Calculated properties

Formula; Symmetry; System; Method; Result
RuFe₂Ni (110); P4/mmm, tetragonal; thickness t = 8.4 Å; PBE; E_vac − E_F 4.8 eV
Ge₂TeSe; R3m, rhombohedral; Bi-for-Te substitution (Bi_Te) (site 2 of 2), substitution level 1/8; PBEsol; "lattice parameter a 4.024 Å; unit cell dimension c 40.74 Å; mean dopant–neighbour distance over the 6 closest atoms 2.919 Å; change in average atomic volume -0.553 %"